{"compound": "CsLiAs", "space_group": "C2/m", "method": "HSE06", "theoretical band gap E_g [eV]": 1.26}
{"compound": "LiTl2CdCl5", "space_group": "Cmc21", "method": "r²SCAN+rVV10", "Li–Cl nearest-neighbor distance [Å]": 2.29, "Cd–Cl nearest-neighbor distance [Å]": 2.57, "Tl–Cl nearest-neighbor distance [Å]": 3.05}
{"compound": "KNdP4O12", "space_group": "P21", "method": "r²SCAN shifted to the HSE06 gap", "long-wavelength refractive index": 1.59, "electronic dielectric constant": 2.54, "index of refraction at 589 nm": 1.61, "long-wavelength Δn": 0.008, "birefringence at a wavelength of 589 nm": 0.009, "reciprocal dispersive power": 78, "observed": "refractive index = 1.6 (monoclinic)"}
{"compound": "KNa2FeO3", "space_group": "Pnma", "method": "r²SCAN+U shifted to the HSE06 gap", "RI at 589 nm (along a)": 1.77, "n_b(589 nm)": 1.80, "refractive index along the c axis at 589 nm": 1.81}
{"compound": "Bi2MgF12", "space_group": "P-1", "method": "r²SCAN+rVV10", "single-crystal elastic constant C45 [GPa]": -3.4, "single-crystal elastic constant C46 [GPa]": -2.1, "single-crystal elastic constant C56 [GPa]": -5.4}
{"compound": "Cs2PbTa2O7", "space_group": "Imm2", "method": "r²SCAN + spin-orbit coupling", "spin splitting of the valence band [meV]": 6, "k-linear spin-splitting coefficient of the valence band [eV Å]": 0.14, "conduction-band spin splitting Δ_c [meV]": 54, "CB spin-splitting coefficient α [eV Å]": 0.51}
{"compound": "LaPtSb", "space_group": "P63/mmc", "method": "r²SCAN+rVV10", "L*": 71, "a* value": 5, "b*": -1, "CIELAB chroma C*": 5}
{"compound": "NaY2PaSe6", "space_group": "R3", "method": "r²SCAN+rVV10", "energy above the ground-state hull [meV atom⁻¹]": 56, "cohesive energy (E_coh) [eV atom⁻¹]": 5.11, "density [g/cm^3]": 5.23, "SOC-corrected formation energy [eV atom⁻¹]": -1.824}
{"compound": "monoclinic tricobalt tetraselenide", "method": "HSE06", "electron effective mass along the lightest direction [m₀]": 0.35, "largest eigenvalue of the electron effective-mass tensor [m₀]": 1.9, "electron density-of-states effective mass [m₀]": 1.4, "conduction band effective density of states N_c at room temperature [per cm³]": 4.3e+19, "m_h* [m₀]": 0.39, "m_h* in the lightest direction [m₀]": 0.24}
{"compound": "NaMgCrCl6", "space_group": "P-31c", "method": "r²SCAN+U", "electron band mass [m₀]": 21.00}
{"compound": "YTiNbO6", "space_group": "P21/c", "method": "r²SCAN", "O 2p electron count per atom (filled states)": 4.9, "band center ε_2p − E_VBM of occupied O states [eV]": -2.06}
{"compound": "Mn3WO6", "space_group": "R3", "method": "r²SCAN+U", "⟨V_Bader⟩(Mn) [Å³]": 10.1, "⟨V_Bader⟩(W) [Å³]": 8.7, "⟨V_Bader⟩(O) [Å³]": 12.7}